Computed values

[optB88-vdW//rev-vdW-DF2] H adsorbed as a single atom on Rh(111) carrying 1.9 C5H4CH3 fragments/nm², surface cell area 1.57 nm² (remark: the same calculation in rev-vdW-DF2 missed its lab check on clean surfaces): ΔEf (vs. H2(g)) = -0.43 eV
[rev-vdW-DF2] reaction Al(iPr-amd)Cl2* → Al(iPr-amd)Cl* + Cl* on Al/Cu-terminated θ-CuAl2(101), iPr-amd: N,N'-diisopropylacetamidinate (remark: this method missed its lab check): energy barrier for the surface reaction from the adsorbed initial state = 0.10 eV, ETS relative to the gas-phase reactant = -1.03 eV
[PBE0-D3(BJ) on r2SCAN+rVV10 geometries] vitreous HfSiO4, reaction Hf-O + CH3OH → Hf-OCH3 + H-O of one molecule with one Hf-O bond, at one representative 2.19 Å Hf–O bond, attacked Hf coordinated by 7 O, leaving O by 1 Si and 2 Hf at 87° and 136° to that bond (remark: barely checked against measurements; a learned potential made the glass; other bonds change too; probably about 0.2 eV too low, to judge by coupled cluster on molecules; the search is unsure in glasses with a metal; the attacked bond doesn't fully break): saddle-point energy (isolated molecule + pristine glass taken as zero) = 2.05 eV
[r²SCAN] excess Ag atom dissolved in P-doped SiO2 glass with P:Si of 1:8, charge state q = +2, lowest-energy site per supercell, averaged over supercells (remark: the glass is a bond-switching model; charge or spin leaves the guest in some cells): net Bader charge of Ag = 1.06 e, total spin moment M_tot = 0.9 Bohr magnetons